DFT results

Task: estimate the r2SCAN+rVV10 result for a free-standing (100) film of 6 cation layers cut from monoclinic (P21/c) HfO2 (with 2 NH3 taken up on each face per 27 Å² cell) (remark: not checked against measurements; sensitive to the arrangement of H; the k-mesh can miss a band edge).
Answer: ionization energy averaged over both surfaces 4.50 eV

Q: What does HSE06 on r2SCAN+rVV10 geometries give for a freestanding Hf0.5Zr0.5O2 membrane with (112) faces and 8 cation layers, derived from the tetragonal P42/nmc polymorph (planes indexed in a 3.6 × 3.6 × 5.2 Å lattice, alternating hafnium and zirconium planes, NH replacing oxygen at 1 site(s) per 37 Å² on each face) (remark: not checked against measurements; it may have no barrier to the lower form; sensitive to the arrangement of H; only metastable; the k-mesh can miss a band edge)?
A: The E_vac − E_VBM at the surface with the higher E_vac is 6.09 eV, the ionisation potential referenced to the lower of the two faces' vacuum levels is 5.35 eV, the EEA on the high-vacuum-level side of the film is 2.17 eV, the χ (surface with lower E_vac) is 1.43 eV and the calculated band gap (counting any surface states) is 3.92 eV.

Task: estimate the r2SCAN+rVV10 result for a vacuum-separated ZrO2 (-111) slab containing 8 cation layers and constructed from the monoclinic structure (space group P21/c) (lateral cell dimensions optimized, as-cut areas used, no adsorbates) (remark: not checked against measurements; the k-mesh can miss a band edge).
Answer: ionization energy averaged over both surfaces 6.89 eV, χ (mean of both faces) 3.04 eV and calculated band gap (counting any surface states) 3.85 eV